DFT-HSE06 gives N on the O site adjacent to Sc on the Hf site in o-HfO₂ [Pca2₁] (charge +3, spin 1/2, on the O site with 3 Hf at a mean 2.10 Å, about C1 symmetry, nucleus: O with 1 N at 1.35 Å, 1 Sc at 2.27 Å and 2 Hf at 2.30 to 2.43 Å, 1.35 Å from the atom with the most spin) (remark: the electron may be partly the host's own) a ¹⁷O HFC principal value Aii (lowest in magnitude) of 6.99 MHz, an oxygen-17 hyperfine interaction tensor eigenvalue with the middle absolute value of 9.15 MHz, a ¹⁷O A-tensor eigenvalue of largest magnitude of -72.0 MHz and a core-polarisation term of the isotropic ¹⁷O HFCC of 19.8 MHz.

rev-vdW-DF2//r2SCAN+rVV10 predicts that α-quartz SiO₂(0001) with 9.7 F per nm², after adsorption of 2.8 HF per nm² (A = 1.44 nm² per surface cell) (remark: a rebuilt layer, which a real surface needn't reach) has a ΔV_vac relative to the unmodified surface, referenced to the bulk-like potential in the slab interior of 0.01 eV.